Computed values

rVV10 predicts that an atomically thin sheet of GdSI [Pmmn] (1-layer) has a hole effective mass mh* harmonically averaged over directions of 0.429 m0 and a maximum atom-resolved spin moment of 6.927 μB.